Simulation summary

Formula, Case, Theory, Remark, "Log10 of the net rate per site in s⁻¹, ignoring competing reactions (150 °C)", "Log10 of the net rate per site in s⁻¹, ignoring competing reactions (250 °C)", "Log10 of the net rate per site in s⁻¹, ignoring competing reactions (350 °C)", "Log10 of the net rate per site in s⁻¹, ignoring competing reactions (450 °C)"
Ge(100)-(2×1):H with one H per dimer atom, "reaction GeH4 → GeH3* + H*, 1.28 nm² supercell, gas pressure 10 Pa", transition-state theory on HSE06-D3(BJ)//r2SCAN+rVV10, r2SCAN+rVV10 missed its lab check on sticking probabilities; with estimated vibrations, -17.5, -13.6, -10.9, -9.0
"Cu2O(100) with 5.6 bridging OH per nm² (a model of copper's native oxide), carrying the product of O-H* + RuO4 → O-RuO3(OH)*", "reaction RuO3(OH)* + H2 → (RuO3(OH)·H2)* (with its H-H bond parted), 1.43 nm² cell, gas at 10 Pa", transition-state theory on optB88-vdW//r2SCAN+rVV10, not checked against measurements; the precursor's own reaction is doubtful, -2.1, -1.2, -0.5, -0.1